DFT results

When an O atom (bonded to 3 Zn at 1.84 to 1.92 Å) in amorphous ternary oxide containing gallium and zinc in a mole ratio of 1 to 5 (quenched, defect-free, sample ID 4) is calculated with LAK on r2SCAN geometries (remark: such values missed their lab check; a learned potential made the glass), the ¹⁷O NMR quadrupolar coupling parameter C_Q is 3.02 MHz.

When a Si dangling bond with three N back-bonds plus an added H atom near the interface between Si3N4 and the polar faces of GaN (5.1 Å from the N-face GaN (000-1) interface (interface 2) into the amorphous Si3N4) is calculated with r²SCAN (remark: one site in one model; a lower structure may be missing; a form with H as a separate proton is probably lower; not checked against measurements), the energy gained by binding H, relative to interstitial H 1.8 Å into a-Si3N4, for EF at the GaN valence-band edge is -2.17 eV.

When MoF6 adsorbed on aminated monoclinic HfO2(001), with 3.8 bridging NH2 and 3.8 bridging OH per nm² (coverage 0.95 per nm², intact) is calculated with RPA@PBEsol//r2SCAN+rVV10 (remark: not checked against measurements; the surface is metastable, as it has a lower form; at best metastable, as a reacted form is lower in r2SCAN+rVV10), the E_ads (negative for stable adsorption) is -1.13 eV.

We ran r²SCAN on W migration by the vacancy mechanism in RuSi in Pm-3m (on Ru's site, paired with a vacancy of Ru) (remark: not checked against measurements; activation energies built on it missed their lab check) and found that its migration barrier in all three dimensions is 3.74 eV and its highest saddle-point energy for solute jumps, relative to the most stable solute–vacancy pair is 3.74 eV.

We ran r2SCAN+rVV10 on the reaction O-AlMe(OH)* + H2O → O-Al(OH)2* + CH4 (co-reactant's ligand exchange; following O-H* + AlMe3 → O-AlMe2* + CH4 and then O-AlMe2* + H2O → O-AlMe(OH)* + CH4; the grafted Al is bonded to one O and one OH of the surface) on α-cristobalite SiO2(101) with 4.9 single silanols per nm² (1.63 nm² cell) and found that its transition-state ν_imag (lower bound) is 1052 cm^-1.

We ran r2SCAN on HSE06 geometries on the Ge–vacancy complex (Ge_Al–V_Al) in wurtzite AlN (0 charge state, S = 1, near-C1 symmetry) and found that its total net spin on aluminum atoms is 0.00 electrons, its total net spin on germanium atoms is 0.00 electrons and its total net spin on nitrogen atoms is 2.00 electrons.

When the C–Y complex (C_O–Y_Zr) in HfZrO4 in Pc (polar orthorhombic phase, Hf and Zr in alternate (001) planes, charge +2, spin 1/2, on the O site with 2 Hf and 2 Zr at a mean 2.19 Å, about C1 symmetry, nucleus: Hf with 6 O at 2.02 to 2.30 Å and 1 C at 2.26 Å, 2.26 Å from the atom with the most spin) is calculated with DD-PBE0 on HSE06 geometries, the ∫(ρ↑ − ρ↓) dV over the atom's Voronoi cell is 0.076 electrons.

When a surface W atom (bonded to 10 W, and to Zn of the adsorbate; level with the adsorbate-free surface's top heavy atom; one of 4 alike) beside the adsorbed product of the step ZnEt* → Zn* + Et* (earlier: ZnEt2 dissociates at its bond to Et) on bare W(110) (coverage 0.88 per nm²) is calculated with PBEsol ΔSCF on r2SCAN+rVV10 geometries (remark: its lab check passed, but had no case like this; the product may have lower forms), the EB(W 4f7/2) (EF = 0, calibrated to one experimental line) is 31.04 eV and the W 4f7/2 CLS relative to the substrate component is -0.36 eV.

We ran HSE on H_i defect in amorphous In-Ga-Zn oxide, cation ratio In:Ga:Zn = 3:1:1 (168-atom model no. 2, EF = E_CBM, chemical potential from ½H2) (remark: a learned potential made the glass; not checked against measurements) and found that its formation energy E_f at the most favorable site for charge -1, with the -1 state restricted to the hydride is 0.83 eV.

When the reaction Al(dmap)(CH3)2* → Al(CH3)2* + dmap* on Ni(111) (dmap: 1-dimethylamino-2-propoxide) is calculated with harmonic transition-state theory on rev-vdW-DF2 (remark: this method missed its lab check on barriers; a pose with a barely broken bond is lower; only an estimate, as no saddle converged; further bonds break past the saddle), the log10(kf/s⁻¹) at 200 °C is 1.2, the log10(kf/s⁻¹) at 300 °C is 3.1 and the log10(kf/s⁻¹) at 400 °C is 4.5.

We ran r2SCAN+rVV10 on V adatom on a free-standing 1H-MoTe2 monolayer containing a single top-layer Te vacancy (initial adsorption site, atom arriving from below) and found that its Bader charge on the V atom is 0.82 e, its site-projected moment of V (Hirshfeld scheme) is 3.31 μB, its total magnetisation is 5 μB, its d_min(V–Te) is 2.63 Å and its d_min(V–Mo) is 3.19 Å.

We ran HISS on Ni at the La position in A-La2O3 (total spin moment of 1 μB in the -2 charge state and 0 μB in the -3 charge state) (remark: it has rearranged away from the named sites; a lower electronic state was found; the carrier changes its orbital on the way; the host also self-traps holes; such barriers missed their lab check, and real ones can be far lower) and found that its Marcus barrier for hole capture in charge state -3 is 2.46 eV.

When Hg at the Sn position in rutile SnO2 in P4_2/mnm (total spin moment of 2 μB in the 0 charge state and 1 μB in the -1 charge state) is calculated with DD-r2SCAN, the trap level Et − Ev (0/-) is 2.07 eV and the trap depth Ec − Et (0/-) is 1.92 eV.

We ran rev-vdW-DF2 on the reaction CH3CHCH2* → CH2CHCH2* + H* on Al/Rh-terminated RhAl(110) precovered with 5.9 Al(CH3) per nm² (1.01 nm² cell) (remark: this method missed its lab check on clean surfaces' barriers; the layer rearranges into a higher form than its reference, and a lower one may exist; it binds differently on the clean surface) and found that its transition-state energy relative to that on the clean surface, both referenced to the gas phase is 2.69 eV.

When W_Hf near the a-HfO2/a-SiO2 interface (0.3 Å into the amorphous HfO2 from interface 2, at a site bonded to 7 O, Fermi level at the VBM of amorphous HfO2, against bcc W and hcp Hf) is calculated with HISS (remark: one site in one model; includes a wider rearrangement of the stack; not converged with the cell's size; a hybrid's energy for a metal is a doubtful reference; not checked against measurements), the formation energy, charge state -2 is 15.85 eV, the formation energy, charge state -3 is 20.86 eV and the formation energy, charge state -4 is 27.13 eV.

We ran r²SCAN on S diffusion along the Σ27 (115)[1-10] symmetric tilt grain boundary in fcc Cu (remark: this method missed its lab check) and found that its energy of the segregated solute minus that at its most stable site in bulk Cu is -0.34 eV.

We ran a collision-limit estimate on PBE0-D3(BJ) with Lindemann falloff on the gas-phase reaction Cu(P(CH3)3)Cp → Cu(P(CH3)3) + Cp (remark: not checked against measurements) and found that its log k upper limit (base 10, k in s⁻¹) at 300 °C and 100 Pa N2 is -12.1.

We ran HSE06 (partly with r2SCAN force constants) + T-matrix and Boltzmann transport on a Fe interstitial in wurtzite GaN (orientation-averaged, defect charge +3, spin moment 5 μB, concentration 1·10²⁰ cm⁻³, neglecting scattering by free electrons and holes) (remark: the same calculation in r2SCAN missed its lab check on dopants that give free carriers; the defect's scattering is probably a little low; leaves out scattering by the defect's spin or reorientation) and found that its lattice thermal conductivity κL at 300 K with the defect modeled as a massless force-constant perturbation is 101 W m⁻¹ K⁻¹.

When the reaction Al(Me-amd)* → Al* + Me-amd* on Al-terminated NiAl(100) (Me-amd: N,N'-dimethylacetamidinate) is calculated with rev-vdW-DF2 (remark: this method puts whole depositions too far uphill), the surface reaction energy ΔE, each adsorbate in its own cell is -0.40 eV.

We ran r2SCAN with semicore states on a Ga atom (bonded to 5 O at 1.87 to 2.03 Å) (the lower in coupling of 2 such) in a-Ga2O3 (quenched, defect-free, sample ID 7) (remark: such values missed their lab check; a learned potential made the glass) and found that its C_Q (e²qQ/h) of ⁷¹Ga is -15.9 MHz.

When CH2CHCH2-precovered Ru(0001) (2.9 CH2CHCH2 per nm²) with adsorbed N2O (surface cell area 1.02 nm²) is calculated with rev-vdW-DF2, the minimum bond length from adsorbed-species nitrogen to surface ruthenium is 2.00 Å, the minimum bond length from adsorbed-species oxygen to surface ruthenium is 2.10 Å, the N–N bond length in the adsorbate is 1.37 Å and the internal N-O bond length of the adsorbate is 1.39 Å.

When an O atom (of a hydroxyl; neighbours Ga at 1.86 Å (which has 4 O), In at 2.11 Å (6 O); H at 1.023 Å; 1.02 Å from the defect) at interstitial H (charge +1; as a hydroxyl; nearest metals Ga at 2.3 Å, In at 2.6 Å, In at 2.7 Å, In at 2.9 Å and In at 2.9 Å) in non-crystalline In–Ga–Zn oxide with [In]:[Ga]:[Zn] = 2:3:1 (spectrum broadened by 1 eV, photon energies calibrated using the experimental ZnO peak) is calculated with LAK with a full core hole on r2SCAN geometries (remark: not checked against measurements; a learned potential made the glass), the absolute height of the 1st of 3 peaks in the oxygen K-edge absorption spectrum is 0.71 Mb, the O K-edge absorption cross section at the 2nd of 3 peaks is 0.78 Mb and the peak absorption cross section σ_peak at the oxygen K edge (3rd peak out of 3) is 1.83 Mb.

When Pd2In in Pnma is calculated with r²SCAN (remark: not checked against measurements), the ρ₀λ product along a (constant mean free path approximation) is 22.1 ×10⁻¹⁶ Ω m², the ρ₀λ product along b (constant mean free path approximation) is 11.1 ×10⁻¹⁶ Ω m², the ρλ along the c axis at constant λ is 10.1 ×10⁻¹⁶ Ω m² and the ρλ averaged over directions at constant λ is 12.8 ×10⁻¹⁶ Ω m².

We ran r²SCAN on the Mg–S complex (Mg_In–S_P) in ZB InP (minimum-energy configuration at every charge state) and found that its minimum principal component of the elastic dipole tensor for q = 0 (positive = expansive) is -1.4 eV, its intermediate principal elastic dipole component, charge 0 (sign convention: positive = expansive) is -1.1 eV and its maximum eigenvalue of the elastic dipole tensor Pij for q = 0 (positive = expansive) is -1.1 eV.

We ran TASK on r2SCAN geometries on MgZnO2 (Pmc21) with Nb on 12.5% of the Zn sites (2.6×10²¹ cm⁻³) (ordered alloy, periodic array of neutral dopants, at the undoped r2SCAN lattice, site symmetry m, no spin-orbit coupling) (remark: not checked against measurements; the host is distorted throughout the cell; another form is close in energy, and other methods may prefer it) and found that its band-center energy of the second-lowest Nb d level in the majority-spin conduction band, referenced to the VBM is 5.65 eV, its minimum energy of the second-lowest majority-spin Nb d band within the conduction band, measured from the valence-band edge is 5.31 eV, its top of the second-lowest spin-majority Nb d sub-band lying in the conduction band relative to the valence band maximum is 6.03 eV, its filling fraction of the second-lowest Nb d level in the conduction band for the majority spin is 0.0 % and its Nb character of the second-lowest majority-spin Nb d resonance in the conduction band is 61 %.

We ran ωB97M-V//r2SCAN+rVV10 on the etch reaction 1/2 Al2O3(s) + 3 HCl(g) + 2 THF(g) → AlCl3(THF)2(g) + 1.5 H2O(g) of bulk Al2O3 crystal in R-3c (remark: only r2SCAN+rVV10 has a lab check's verdict) and found that its energy of the overall reaction per atom removed is -0.82 eV.

When the S–Se complex (S_Si–Se_Si) in Si-I (charge +1, spin 1/2, about C3v symmetry, nucleus: S with 3 Si at 2.29 Å, part of the defect, 2.29 Å from the atom with the most spin) is calculated with r2SCAN on HSE06 geometries (remark: probably depends on the cell's size; sensitive to the k-mesh; the isotropic part lacks core polarization), the ³³S Fermi contact hyperfine coupling is 113 MHz and the ³³S anisotropic hf interaction constant b (A_parallel = a_iso + 2b) is 1.13 MHz.

When Mo(PF3)6 adsorbed on the silicon-terminated (112) face of tetragonal MoSi2 already covered with 3.6 iodine atoms per square nanometer (surface cell area 1.65 nm²) is calculated with RPBE//rev-vdW-DF2 (remark: the same calculation in rev-vdW-DF2 missed its lab check on clean surfaces), the adsorption energy (negative values indicate binding) is 0.36 eV and the change in adsorption energy relative to the clean surface (positive = weaker binding) is 0.02 eV.

When the reaction Si-H + NH3 → Si-NH2 + H2 of one molecule with one Si-H bond in amorphous H12Si108 (a-Si:H, 10 at.% H) (lowest obtained in a survey of bonds of the same type) is calculated with r2SCAN+rVV10 (remark: barely checked against measurements; a learned potential made the glass; some cells of the glass have a lower form; probably about 0.2 eV too low, to judge by coupled cluster on molecules), the saddle-point energy (isolated molecule + pristine glass taken as zero) is 0.68 eV.

We ran ωB97M-V/C-PCM//B3LYP-D4 on the aqueous oxidation of the Si-C bond in Si(OH)F2-CH2SiH3, a cluster model of SiC or SiCO, by the HO2⁻ anion (3 more waters included explicitly, 1 mol dm⁻³ etchant, oxidation proceeds stepwise) (remark: this method missed its lab check) and found that its Gibbs free energy of the reactant complex relative to the separated reactants at 25 °C is -31.3 kJ/mol, its ΔG of TS1 for Si-O bond formation at 25 °C with respect to the separate reactants is 12.8 kJ/mol, its ΔG of the adduct intermediate with respect to the separate reactants at 25 °C is -27.9 kJ/mol and its G(product complex) − G(separated reactants) at 25 °C is -352.8 kJ/mol.

When wurtzite ZnO co-doped with Li (8.33% of cation sites) and Y (8.33% of cation sites) (zero stress, one Zn40Li4Y4O48 SQS supercell, coherent switching path through the planar layered-hexagonal structure) is calculated with LDA (remark: not checked against measurements), the energy barrier for polarization reversal is 72.5 meV per formula unit, the ΔE between final and initial polarization states, E_final − E_initial, with dopants kept on their original sites is -4.5 meV per formula unit and the ferroelectric polarization Ps along c, half of the total reversal 2P_s is 77.2 μC/cm².

We ran PBEsol on HSE06 geometries on B on Si's site next to Mg on Si's site in β-Si3N4 in P63/m (charge 0, spin 1/2, about C1 symmetry, nucleus: N with 1 N at 1.44 Å, 1 Si at 1.85 Å and 1 Mg at 2.06 Å, with the most spin) and found that its ¹⁴N isotropic hyperfine coupling constant is 20.6 MHz, its dipolar hyperfine coupling T of ¹⁴N (A∥ = A_iso + 2T) is 31.1 MHz, its quadrupolar coupling constant CQ for nitrogen-14 is -5.30 MHz and its ∫(ρ↑ − ρ↓) dV over the atom's Voronoi cell is 0.596 electrons.